DFT results

PBEsol predicts that Fe6PtAu (P4/mmm) (uniaxial [110] strain of -0.75%) has a mean transverse strain ε_trans of 0.255 %.
PBEsol gives tetragonal BaNi2As2 (uniaxial [110] strain of -2.4%) a mean transverse strain ε_trans of 1.034 %.
PBEsol predicts that ordered Sn0.3Si0.7 (R3m) (uniaxial [11-20] strain of +2%) has a mean transverse strain ε_trans of -0.537 %.
PBE predicts that ReRh (P4/mmm) (uniaxial [110] strain of -1%) has a mean transverse strain ε_trans of 0.346 %.
PBE predicts that TaNbMo3 (R3m) (uniaxial [1-100] strain of +2.4%) has a mean transverse strain ε_trans of -0.811 %.
PBEsol gives LaYO3 (P3m1) (uniaxial [0001] strain of -0.75%) a mean transverse strain ε_trans of 0.186 %.
PBEsol gives In2Ga2Al3P7 (I-4m2) (uniaxial [001] strain of -3%) a mean transverse strain ε_trans of 1.053 %.
PBEsol predicts that ilmenite-type MnGeO3 (R-3) (uniaxial [0001] strain of -2%) has a mean transverse strain ε_trans of 0.518 %.
PBEsol predicts that InGaN2 (P3m1) (-2% uniaxial strain along [11-20]) has a mean transverse strain ε_trans of 0.541 %.
PBE+D3(BJ) gives ordered MoVS2.5Se1.5 (P3m1) (uniaxial [1-100] strain of +1.6%) a mean transverse strain ε_trans of -0.298 %.
PBEsol gives 39R-SiC (R3m) (uniaxial [0001] strain of +1.5%) a mean transverse strain ε_trans of -0.132 %.
PBEsol gives ordered Ga0.25Al0.75P0.75As0.25 (R3m) (uniaxial [0001] strain of +1%) a mean transverse strain ε_trans of -0.205 %.